lithium–silver neutral-atom pair in isolation, lowest-energy electronic state found
functional: scalar-relativistic r2SCAN
highest occupied one-electron energy level at an internuclear separation of 0.8 Å: -3.55 eV
highest occupied one-electron energy level at an internuclear separation of 0.9 Å: -3.56 eV
highest occupied one-electron energy level at an internuclear separation of 1 Å: -3.84 eV
highest occupied one-electron energy level at an internuclear separation of 1.1 Å: -4.16 eV
highest occupied one-electron energy level at an internuclear separation of 1.2 Å: -4.38 eV
highest occupied one-electron energy level at an internuclear separation of 1.3 Å: -4.51 eV

an isolated pair of neutral Sb and W atoms, lowest electronic state found
functional: scalar-relativistic r2SCAN
highest occupied one-electron energy level at an internuclear separation of 0.4 Å: -5.40 eV
highest occupied one-electron energy level at an internuclear separation of 0.45 Å: -4.14 eV
highest occupied one-electron energy level at an internuclear separation of 0.5 Å: -4.54 eV
highest occupied one-electron energy level at an internuclear separation of 0.6 Å: -5.52 eV
highest occupied one-electron energy level at an internuclear separation of 0.7 Å: -5.14 eV
highest occupied one-electron energy level at an internuclear separation of 0.8 Å: -4.97 eV

strontium–iridium neutral-atom pair in isolation, lowest-energy electronic state found
functional: scalar-relativistic r2SCAN
highest occupied one-electron energy level at an internuclear separation of 0.35 Å: -4.51 eV
highest occupied one-electron energy level at an internuclear separation of 0.4 Å: -3.52 eV
highest occupied one-electron energy level at an internuclear separation of 0.45 Å: -1.90 eV
highest occupied one-electron energy level at an internuclear separation of 0.5 Å: -2.00 eV
highest occupied one-electron energy level at an internuclear separation of 0.6 Å: -2.44 eV
highest occupied one-electron energy level at an internuclear separation of 0.7 Å: -2.24 eV

nickel–krypton neutral-atom pair in isolation, lowest-energy electronic state found
functional: scalar-relativistic r2SCAN
highest occupied one-electron energy level at an internuclear separation of 2 Å: -3.31 eV
highest occupied one-electron energy level at an internuclear separation of 2.2 Å: -4.24 eV
highest occupied one-electron energy level at an internuclear separation of 2.4 Å: -4.21 eV
highest occupied one-electron energy level at an internuclear separation of 2.6 Å: -4.27 eV
highest occupied one-electron energy level at an internuclear separation of 2.8 Å: -4.41 eV

silicon–selenium neutral-atom pair in isolation, lowest-energy electronic state found
functional: scalar-relativistic r2SCAN
highest occupied one-electron energy level at an internuclear separation of 1.8 Å: -6.64 eV
highest occupied one-electron energy level at an internuclear separation of 2 Å: -6.91 eV

Ni–Ni pair (neutral atoms, isolated), lowest-energy electronic state found
functional: scalar-relativistic r2SCAN
highest occupied one-electron energy level at an internuclear separation of 2 Å: -3.65 eV

scandium–lutetium neutral-atom pair in isolation, lowest-energy electronic state found
functional: scalar-relativistic r2SCAN
highest occupied one-electron energy level at an internuclear separation of 2.2 Å: -3.21 eV
highest occupied one-electron energy level at an internuclear separation of 2.4 Å: -3.31 eV

argon–strontium neutral-atom pair in isolation, lowest-energy electronic state found
functional: scalar-relativistic r2SCAN
highest occupied one-electron energy level at an internuclear separation of 2 Å: -3.09 eV
highest occupied one-electron energy level at an internuclear separation of 2.2 Å: -3.11 eV
highest occupied one-electron energy level at an internuclear separation of 2.4 Å: -3.14 eV
highest occupied one-electron energy level at an internuclear separation of 2.6 Å: -3.17 eV
highest occupied one-electron energy level at an internuclear separation of 2.8 Å: -3.22 eV
highest occupied one-electron energy level at an internuclear separation of 3 Å: -3.27 eV

oxygen–palladium neutral-atom pair in isolation, lowest-energy electronic state found
functional: scalar-relativistic r2SCAN
highest occupied one-electron energy level at an internuclear separation of 1.1 Å: -4.94 eV
highest occupied one-electron energy level at an internuclear separation of 1.2 Å: -5.10 eV
highest occupied one-electron energy level at an internuclear separation of 1.3 Å: -5.26 eV
highest occupied one-electron energy level at an internuclear separation of 1.4 Å: -5.36 eV
highest occupied one-electron energy level at an internuclear separation of 1.5 Å: -5.41 eV
highest occupied one-electron energy level at an internuclear separation of 1.6 Å: -5.44 eV

an isolated pair of neutral Fe and Sr atoms, lowest electronic state found
functional: scalar-relativistic r2SCAN
highest occupied one-electron energy level at an internuclear separation of 1.2 Å: -3.67 eV
highest occupied one-electron energy level at an internuclear separation of 1.3 Å: -2.92 eV
highest occupied one-electron energy level at an internuclear separation of 1.4 Å: -2.38 eV
highest occupied one-electron energy level at an internuclear separation of 1.5 Å: -2.87 eV
highest occupied one-electron energy level at an internuclear separation of 1.6 Å: -3.00 eV
highest occupied one-electron energy level at an internuclear separation of 1.8 Å: -3.04 eV

vanadium–indium neutral-atom pair in isolation, lowest-energy electronic state found
functional: scalar-relativistic r2SCAN
highest occupied one-electron energy level at an internuclear separation of 1.2 Å: -4.43 eV
highest occupied one-electron energy level at an internuclear separation of 1.3 Å: -4.12 eV
highest occupied one-electron energy level at an internuclear separation of 1.4 Å: -3.85 eV
highest occupied one-electron energy level at an internuclear separation of 1.5 Å: -3.64 eV
highest occupied one-electron energy level at an internuclear separation of 1.6 Å: -3.52 eV
highest occupied one-electron energy level at an internuclear separation of 1.8 Å: -3.90 eV

iodine–iridium neutral-atom pair in isolation, lowest-energy electronic state found
functional: scalar-relativistic r2SCAN
highest occupied one-electron energy level at an internuclear separation of 0.4 Å: -3.29 eV
highest occupied one-electron energy level at an internuclear separation of 0.45 Å: -6.49 eV
highest occupied one-electron energy level at an internuclear separation of 0.5 Å: -6.77 eV
highest occupied one-electron energy level at an internuclear separation of 0.6 Å: -2.57 eV
highest occupied one-electron energy level at an internuclear separation of 0.7 Å: -3.92 eV
highest occupied one-electron energy level at an internuclear separation of 0.8 Å: -4.74 eV

an isolated pair of neutral Al and Ir atoms, lowest electronic state found
functional: scalar-relativistic r2SCAN
highest occupied one-electron energy level at an internuclear separation of 1.2 Å: -4.48 eV
highest occupied one-electron energy level at an internuclear separation of 1.3 Å: -4.70 eV
highest occupied one-electron energy level at an internuclear separation of 1.4 Å: -4.40 eV
highest occupied one-electron energy level at an internuclear separation of 1.5 Å: -3.95 eV
highest occupied one-electron energy level at an internuclear separation of 1.6 Å: -4.71 eV
highest occupied one-electron energy level at an internuclear separation of 1.8 Å: -5.03 eV

sodium–aluminum neutral-atom pair in isolation, lowest-energy electronic state found
functional: scalar-relativistic r2SCAN
highest occupied one-electron energy level at an internuclear separation of 0.1 Å: -1.26 eV
highest occupied one-electron energy level at an internuclear separation of 0.125 Å: -2.37 eV
highest occupied one-electron energy level at an internuclear separation of 0.15 Å: -4.63 eV
highest occupied one-electron energy level at an internuclear separation of 0.2 Å: -10.38 eV
highest occupied one-electron energy level at an internuclear separation of 0.25 Å: -9.81 eV
highest occupied one-electron energy level at an internuclear separation of 0.3 Å: -8.83 eV

an isolated pair of neutral S and Pd atoms, lowest electronic state found
functional: scalar-relativistic r2SCAN
highest occupied one-electron energy level at an internuclear separation of 0.25 Å: -6.01 eV
highest occupied one-electron energy level at an internuclear separation of 0.3 Å: -6.56 eV
highest occupied one-electron energy level at an internuclear separation of 0.35 Å: -7.55 eV
highest occupied one-electron energy level at an internuclear separation of 0.4 Å: -7.34 eV
highest occupied one-electron energy level at an internuclear separation of 0.45 Å: -6.78 eV
highest occupied one-electron energy level at an internuclear separation of 0.5 Å: -6.32 eV

beryllium–antimony neutral-atom pair in isolation, lowest-energy electronic state found
functional: scalar-relativistic r2SCAN
highest occupied one-electron energy level at an internuclear separation of 1.5 Å: -5.77 eV
highest occupied one-electron energy level at an internuclear separation of 1.6 Å: -5.51 eV
highest occupied one-electron energy level at an internuclear separation of 1.8 Å: -5.10 eV
highest occupied one-electron energy level at an internuclear separation of 2 Å: -4.81 eV
highest occupied one-electron energy level at an internuclear separation of 2.2 Å: -4.53 eV

strontium–tungsten neutral-atom pair in isolation, lowest-energy electronic state found
functional: scalar-relativistic r2SCAN
highest occupied one-electron energy level at an internuclear separation of 1.4 Å: -3.57 eV
highest occupied one-electron energy level at an internuclear separation of 1.5 Å: -3.71 eV
highest occupied one-electron energy level at an internuclear separation of 1.6 Å: -3.56 eV
highest occupied one-electron energy level at an internuclear separation of 1.8 Å: -3.29 eV
highest occupied one-electron energy level at an internuclear separation of 2 Å: -3.34 eV
highest occupied one-electron energy level at an internuclear separation of 2.2 Å: -3.01 eV

chromium–technetium neutral-atom pair in isolation, lowest-energy electronic state found
functional: scalar-relativistic r2SCAN
highest occupied one-electron energy level at an internuclear separation of 0.25 Å: -4.43 eV
highest occupied one-electron energy level at an internuclear separation of 0.3 Å: -6.36 eV
highest occupied one-electron energy level at an internuclear separation of 0.35 Å: -6.51 eV
highest occupied one-electron energy level at an internuclear separation of 0.4 Å: -5.47 eV
highest occupied one-electron energy level at an internuclear separation of 0.45 Å: -3.98 eV
highest occupied one-electron energy level at an internuclear separation of 0.5 Å: -3.24 eV

zirconium–tin neutral-atom pair in isolation, lowest-energy electronic state found
functional: scalar-relativistic r2SCAN
highest occupied one-electron energy level at an internuclear separation of 0.3 Å: -3.97 eV
highest occupied one-electron energy level at an internuclear separation of 0.35 Å: -4.74 eV
highest occupied one-electron energy level at an internuclear separation of 0.4 Å: -3.92 eV
highest occupied one-electron energy level at an internuclear separation of 0.45 Å: -3.86 eV
highest occupied one-electron energy level at an internuclear separation of 0.5 Å: -4.84 eV
highest occupied one-electron energy level at an internuclear separation of 0.6 Å: -3.98 eV

titanium–copper neutral-atom pair in isolation, lowest-energy electronic state found
functional: scalar-relativistic r2SCAN
highest occupied one-electron energy level at an internuclear separation of 1.8 Å: -3.61 eV
highest occupied one-electron energy level at an internuclear separation of 2 Å: -3.59 eV

an isolated pair of neutral Ag and Pb atoms, lowest electronic state found
functional: scalar-relativistic r2SCAN
highest occupied one-electron energy level at an internuclear separation of 1.5 Å: -4.93 eV
highest occupied one-electron energy level at an internuclear separation of 1.6 Å: -4.75 eV
highest occupied one-electron energy level at an internuclear separation of 1.8 Å: -4.34 eV
highest occupied one-electron energy level at an internuclear separation of 2 Å: -4.20 eV
highest occupied one-electron energy level at an internuclear separation of 2.2 Å: -4.13 eV
highest occupied one-electron energy level at an internuclear separation of 2.4 Å: -4.10 eV

silicon–osmium neutral-atom pair in isolation, lowest-energy electronic state found
functional: scalar-relativistic r2SCAN
highest occupied one-electron energy level at an internuclear separation of 2 Å: -4.74 eV

helium–gold neutral-atom pair in isolation, lowest-energy electronic state found
functional: scalar-relativistic r2SCAN
highest occupied one-electron energy level at an internuclear separation of 1.4 Å: -5.15 eV
highest occupied one-electron energy level at an internuclear separation of 1.5 Å: -5.34 eV
highest occupied one-electron energy level at an internuclear separation of 1.6 Å: -5.49 eV
highest occupied one-electron energy level at an internuclear separation of 1.8 Å: -5.73 eV
highest occupied one-electron energy level at an internuclear separation of 2 Å: -5.89 eV
highest occupied one-electron energy level at an internuclear separation of 2.2 Å: -6.03 eV

Sn–Sn pair (neutral atoms, isolated), lowest-energy electronic state found
functional: scalar-relativistic r2SCAN
highest occupied one-electron energy level at an internuclear separation of 2.4 Å: -4.73 eV

beryllium–argon neutral-atom pair in isolation, lowest-energy electronic state found
functional: scalar-relativistic r2SCAN
highest occupied one-electron energy level at an internuclear separation of 0.3 Å: -1.74 eV
highest occupied one-electron energy level at an internuclear separation of 0.35 Å: -1.99 eV
highest occupied one-electron energy level at an internuclear separation of 0.4 Å: -2.16 eV
highest occupied one-electron energy level at an internuclear separation of 0.45 Å: -2.26 eV
highest occupied one-electron energy level at an internuclear separation of 0.5 Å: -2.31 eV
highest occupied one-electron energy level at an internuclear separation of 0.6 Å: -3.17 eV

an isolated pair of neutral Mg and Sc atoms, lowest electronic state found
functional: scalar-relativistic r2SCAN
highest occupied one-electron energy level at an internuclear separation of 1 Å: -2.61 eV
highest occupied one-electron energy level at an internuclear separation of 1.1 Å: -2.82 eV
highest occupied one-electron energy level at an internuclear separation of 1.2 Å: -2.78 eV
highest occupied one-electron energy level at an internuclear separation of 1.3 Å: -2.61 eV
highest occupied one-electron energy level at an internuclear separation of 1.4 Å: -2.52 eV
highest occupied one-electron energy level at an internuclear separation of 1.5 Å: -2.61 eV

manganese–gold neutral-atom pair in isolation, lowest-energy electronic state found
functional: scalar-relativistic r2SCAN
highest occupied one-electron energy level at an internuclear separation of 0.3 Å: -6.21 eV
highest occupied one-electron energy level at an internuclear separation of 0.35 Å: -5.86 eV
highest occupied one-electron energy level at an internuclear separation of 0.4 Å: -4.32 eV
highest occupied one-electron energy level at an internuclear separation of 0.45 Å: -4.41 eV
highest occupied one-electron energy level at an internuclear separation of 0.5 Å: -4.38 eV
highest occupied one-electron energy level at an internuclear separation of 0.6 Å: -5.27 eV

selenium–lutetium neutral-atom pair in isolation, lowest-energy electronic state found
functional: scalar-relativistic r2SCAN
highest occupied one-electron energy level at an internuclear separation of 0.35 Å: -5.69 eV
highest occupied one-electron energy level at an internuclear separation of 0.4 Å: -4.60 eV
highest occupied one-electron energy level at an internuclear separation of 0.45 Å: -4.18 eV
highest occupied one-electron energy level at an internuclear separation of 0.5 Å: -4.20 eV
highest occupied one-electron energy level at an internuclear separation of 0.6 Å: -5.32 eV
highest occupied one-electron energy level at an internuclear separation of 0.7 Å: -4.37 eV

tellurium–iodine neutral-atom pair in isolation, lowest-energy electronic state found
functional: scalar-relativistic r2SCAN
highest occupied one-electron energy level at an internuclear separation of 2.4 Å: -5.08 eV

sulfur–silver neutral-atom pair in isolation, lowest-energy electronic state found
functional: scalar-relativistic r2SCAN
highest occupied one-electron energy level at an internuclear separation of 0.25 Å: -7.77 eV
highest occupied one-electron energy level at an internuclear separation of 0.3 Å: -6.66 eV
highest occupied one-electron energy level at an internuclear separation of 0.35 Å: -6.74 eV
highest occupied one-electron energy level at an internuclear separation of 0.4 Å: -3.57 eV
highest occupied one-electron energy level at an internuclear separation of 0.45 Å: -3.44 eV
highest occupied one-electron energy level at an internuclear separation of 0.5 Å: -2.92 eV

an isolated pair of neutral Li and Se atoms, lowest electronic state found
functional: scalar-relativistic r2SCAN
highest occupied one-electron energy level at an internuclear separation of 0.8 Å: -4.22 eV
highest occupied one-electron energy level at an internuclear separation of 0.9 Å: -4.18 eV
highest occupied one-electron energy level at an internuclear separation of 1 Å: -4.18 eV
highest occupied one-electron energy level at an internuclear separation of 1.1 Å: -4.39 eV
highest occupied one-electron energy level at an internuclear separation of 1.2 Å: -4.99 eV
highest occupied one-electron energy level at an internuclear separation of 1.3 Å: -5.64 eV

an isolated pair of neutral Ba and Hf atoms, lowest electronic state found
functional: scalar-relativistic r2SCAN
highest occupied one-electron energy level at an internuclear separation of 0.9 Å: -3.95 eV
highest occupied one-electron energy level at an internuclear separation of 1 Å: -3.82 eV
highest occupied one-electron energy level at an internuclear separation of 1.1 Å: -3.76 eV
highest occupied one-electron energy level at an internuclear separation of 1.2 Å: -3.84 eV
highest occupied one-electron energy level at an internuclear separation of 1.3 Å: -3.73 eV
highest occupied one-electron energy level at an internuclear separation of 1.4 Å: -3.70 eV